Simulation summary

When ordered Si₀.₅Ge₀.₅ (Imm2) (lattice parameters set to SiSn values) is calculated with PBEsol, the mean distance to the nearest neighbour is 2.582 Å and the mean distance from the Ge site to its 4 nearest neighbours is 2.601 Å.
When Hf₂ZrS₆ (P-3m1) ([11-20], [1-100] shear strain component = +4.5%) is calculated with PBE+D3(BJ), the mean distance to the nearest neighbour is 2.529 Å, the shortest distance from S to its first shell of neighbours is 2.526 Å and the longest distance from S to its first shell of neighbours is 2.569 Å.
When Mo₂PtNiSi₄ (Pm) (lattice parameters set to Ti₂PtNiSi₄ values) is calculated with PBEsol, the mean distance to the nearest neighbour is 2.440 Å and the mean distance from the Mo site to its 10 nearest neighbours is 2.659 Å.
We ran PBEsol on InGa₂N₃ (P3m1) ((0001) in-plane biaxial strain of +3%, no out-of-plane cell relaxation) and found that its mean distance to the nearest neighbour is 2.010 Å, its shortest distance from In to its first shell of neighbours is 2.119 Å and its longest distance from In to its first shell of neighbours is 2.205 Å.
We ran PBEsol on MgCdZnO₃ (P3m1) ((11-20) in-plane biaxial strain of +2%, no out-of-plane cell relaxation) and found that its mean distance to the nearest neighbour is 2.187 Å, its shortest distance from O to its first shell of neighbours is 2.145 Å and its longest distance from O to its first shell of neighbours is 2.363 Å.
When ordered NiIn₁.₂₅Ga₀.₇₅ (P-43m) (lattice parameters set to Pt₄In₅Ga₃ values) is calculated with r2SCAN, the mean distance to the nearest neighbour is 2.683 Å and the mean distance from the Ni site to its 8 nearest neighbours is 2.704 Å.
We ran PBE on Co₂Ni₃Cu₂ (R3m) ((0001) in-plane biaxial strain of -3%, no out-of-plane cell relaxation) and found that its mean distance to the nearest neighbour is 2.426 Å, its shortest distance from Cu to its first shell of neighbours is 2.426 Å and its longest distance from Cu to its first shell of neighbours is 2.549 Å.
When SnGe2 (C2/m) (+3% biaxial strain in the (001) plane, other dimensions held) is calculated with PBEsol, the mean distance to the nearest neighbour is 2.570 Å, the shortest distance from Sn to its first shell of neighbours is 2.677 Å and the longest distance from Sn to its first shell of neighbours is 2.883 Å.